We ran r2SCAN meta-GGA on the substitutional-interstitial Si-H pair (Si on the Mo site) in cubic molybdenum (Mo) (space group Im-3m) (108-site supercell, 2.89 Å apart, sharing 2 host neighbours, H beside 4 Mo) and found that its minimum H-Mo distance is 1.83 Å.